DFT results

Ta5Si3 (P63/mcm), at the lattice parameters of V5Si3 by PBE -> density of states within about 0.4 eV of the Fermi level 0.545 states/eV per atom
CaMg4Y (P-6m2), under biaxial strain of +1.6% in the (0001) plane, other dimensions fixed by WC -> density of states within about 0.4 eV of the Fermi level 0.840 states/eV per atom, energy relative to the unstrained cell 3.833 meV/atom, mean in-plane stress, positive in tension 1.421 GPa
Mn3Co2Ni7 (P2/m), +0.8% biaxial strain in the (001) plane by PBEsol -> density of states within about 0.4 eV of the Fermi level 1.303 states/eV per atom, spin polarisation near the Fermi level 18.72 %, largest spin moment on one atom 2.767 μB, energy relative to the unstrained cell 1.871 meV/atom, mean in-plane stress, positive in tension 3.313 GPa
ordered Zr0.25Ti0.75Si2 (Amm2), uniaxial [010] strain of -0.8% by r2SCAN -> density of states within about 0.4 eV of the Fermi level 0.259 states/eV per atom, energy relative to the unstrained cell 0.746 meV/atom, uniaxial stress, positive in tension -1.882 GPa
NbSn3S2Se6 (P3m1) by r2SCAN -> density of states within about 0.4 eV of the Fermi level 0.212 states/eV per atom
In5Bi3 (I4/mcm), at 4 GPa by PBE+D3 -> density of states within about 0.4 eV of the Fermi level 0.473 states/eV per atom
magnetite (Fe3O4) (Fd-3m) by RPBE -> density of states within about 0.4 eV of the Fermi level 0.472 states/eV per atom, largest spin moment on one atom 3.569 μB [measured: ordered moment = 4 μB (powder, for Fe, 298 K, A (tetrahedral) site, room temperature uncertain)]
HfNbZr2O8 (I-42m) by r2SCAN (remark: doubtful) -> density of states within about 0.4 eV of the Fermi level 0.328 states/eV per atom
SrHfFe2Ga10 (Pmmm) by PBE -> density of states within about 0.4 eV of the Fermi level 0.471 states/eV per atom
Zr10AlIn6Sn (P-31m), on the lattice of Zr10AlPb6Sn by PBEsol -> density of states within about 0.4 eV of the Fermi level 0.987 states/eV per atom
Al8C3Si3 (Cm), biaxially strained by +2% in the (001) plane by RPBE -> density of states within about 0.4 eV of the Fermi level 0.187 states/eV per atom
PbRuO3 (I4/mcm) by r2SCAN -> density of states within about 0.4 eV of the Fermi level 0.374 states/eV per atom, spin polarisation near the Fermi level -57.05 %, largest spin moment on one atom 1.347 μB